Formula  Space group  Case  Functional  Principal ¹³C hyperfine value (smallest in size) [MHz]  Principal ¹³C hyperfine value (middle in size) [MHz]  Principal ¹³C hyperfine value (largest in size) [MHz]  Core-polarization part of the isotropic ¹³C hyperfine coupling [MHz]
C  Fd-3m  Fe on C's site, charge -1, spin 1/2, about C3v symmetry, nucleus: C with 3 C at 1.49 Å and 1 Fe at 1.75 Å, 1.75 Å from the atom with the most spin  HSE06  -22.8  -22.8  28.5  -19.4
3C-silicon carbide  F$\bar{4}$3m  B-vacancy pair (B$_\text{C}$–v$_\text{C}$), 3C polytype, charge 0, spin 1/2, about Cs symmetry, nucleus: C with 4 Si at 1.87 to 1.88 Å, 1.87 Å from the atom with the most spin, mean of 2 alike  HSE06  15.2  15.4  25.7  -3.17